First-principles data

| Compound | Case | Functional | Remark | Result |
|---|---|---|---|---|
| Al<sub>2</sub>SiO<sub>5</sub>/GaN(0001) stack | N atom (bonded to 1 Ge at 1.90 Å and 3 Ga at 1.98 to 2.00 Å; bonded to the added Ge; 1.5 Å into the GaN from the interface at the Ga face (0001) of GaN) at a Ga dangling bond (backed by three N) with Ge in place of the Ga (charge +1; spin moment 1 μB; 0.9 Å into the GaN from the interface at the Ga face (0001) of GaN) in a stack | PBEsol ΔSCF on HSE06 geometries | atoms' shifts narrowly missed their lab check; one small model of the interface | N 1s core-level shift in the initial-state approximation, relative to the average for atoms inside the GaN in the absence of the defect 0.88 eV; N 1s final-state shift vs. the average peak position in the interior of the pristine GaN -0.09 eV |
| pristine β-Si<sub>3</sub>N<sub>4</sub>(0001) | N atom (bonded to 2 C and Ti) of intact adsorbed Ti(NMe2)4, coverage 0.67 per nm² | r2SCAN ΔSCF on r2SCAN+rVV10 geometries | not checked against measurements; the surface is metastable, as it has a lower form; at best metastable, as a reacted form is lower | initial-state part of the N 1s shift (relative to N bonded to 2 C and Ti in gaseous Ti(NMe2)4) 3.30 eV |
| clean Ir(111) surface | N atom (bonded to C and W) of intact adsorbed W(NtBu)2(NMe2)2, coverage 0.63 per nm² | r2SCAN ΔSCF on r2SCAN+rVV10 geometries | not checked against measurements | initial-state part of the N 1s shift (relative to N bonded to C and W in gaseous W(NtBu)2(NMe2)2, after adding the adsorbate-free surface's work function) 2.12 eV |
| pristine TiN(100) | N atom (in C6H18N3Sn; bonded to 2 C and Sn, and to Ti of the surface; one of 3 alike) of the adsorbed product of the step Sn(NMe2)4 → Sn(NMe2)3* + NMe2*, coverage 0.86 per nm² | r2SCAN ΔSCF on r2SCAN+rVV10 geometries | not checked against measurements; the product may have lower forms | N 1s initial-state CLS (vs. N bonded to 2 C and Sn in gas-phase TDMASn, adsorbate-free surface work function added) 0.38 eV |